Within PBEsol ΔSCF on r²SCAN geometries, a P–Y defect pair (P_Si–Y_Hf) in hafnon (hafnium(IV) silicate) (charge -2, atom: P with 3 O at 1.57 to 1.59 Å and 1 Si at 2.30 Å, part of the defect) (remark: such values missed their lab check, which had only other elements) is found to have a P 2p core-level binding energy shift relative to substitutional P on the Si site in charge state +1 of -2.95 eV.

A Cd–O defect pair (Cd_Ga–O_P) in zinc blende gallium monophosphide (charge 0, atom: P with 3 Ga at 2.32 to 2.35 Å and 1 Cd at 2.50 Å, 2.5 Å from the defect) was studied in r²SCAN ΔSCF (remark: such values missed their lab check, which had only other elements; one k-point can split like atoms by about 0.3 eV), where its change in phosphorus 2p binding energy from its perfect-crystal value equals -0.39 eV, its initial-state component of the phosphorus 2p XPS chemical shift, referenced to the defect-free host equals -0.39 eV and its final-state term of the P 2p CLS (referenced to the defect-free bulk) equals 0.00 eV.

Within HSE06 ΔSCF on r²SCAN geometries, a P–P defect pair (P_In–P_In) in ZB indium monophosphide (charge -2, atom: P with 3 P at 2.16 to 2.23 Å, part of the defect) (remark: such values missed their lab check, which had only other elements; one k-point can split like atoms by about 0.3 eV) is found to have a change in phosphorus 2p binding energy from its perfect-crystal value of 0.89 eV.